Calculated properties

r2SCAN+rVV10 predicts that Pb2InI5 [I4/mcm] has a mean Bader basin volume (Pb) of 25.7 Å³, a mean Bader basin volume (In) of 31.2 Å³ and a mean Bader basin volume (I) of 42.6 Å³.
r2SCAN+U gives Li3Ni(PO4)2 [No. 12] a mean Bader basin volume (Li) of 3.1 Å³, a mean Bader basin volume (Ni) of 8.1 Å³, a mean Bader basin volume (P) of 2.8 Å³ and a mean Bader basin volume (O) of 13.7 Å³.
r2SCAN meta-GGA predicts that Li4Ca3Si2N6 [No. 12] has a mean Bader basin volume (Li) of 3.0 Å³, a mean Bader basin volume (Ca) of 12.4 Å³, a mean Bader basin volume (Si) of 3.4 Å³ and a mean Bader basin volume (N) of 18.4 Å³.
r2SCAN meta-GGA gives Ti12AlSn3 [No. 47] a mean Bader basin volume (Ti) of 14.7 Å³, a mean Bader basin volume (Al) of 23.6 Å³ and a mean Bader basin volume (Sn) of 28.9 Å³.
r2SCAN meta-GGA predicts that LuMn6Ge6 [No. 191] has a mean Bader basin volume (Lu) of 13.7 Å³, a mean Bader basin volume (Mn) of 11.6 Å³ and a mean Bader basin volume (Ge) of 17.2 Å³.
r2SCAN meta-GGA gives Mg3Pt4In [I4/mmm] a mean Bader basin volume (Mg) of 5.2 Å³, a mean Bader basin volume (Pt) of 24.3 Å³ and a mean Bader basin volume (In) of 15.2 Å³.
r2SCAN+rVV10 predicts that CsPa2Cl8 [No. 2] has a mean Bader basin volume (Cs) of 38.1 Å³, a mean Bader basin volume (Pa) of 20.4 Å³ and a mean Bader basin volume (Cl) of 31.8 Å³.
r2SCAN+U gives Rb2PuO4 [No. 139] a mean Bader basin volume (Rb) of 25.8 Å³, a mean Bader basin volume (Pu) of 13.8 Å³ and a mean Bader basin volume (O) of 15.8 Å³.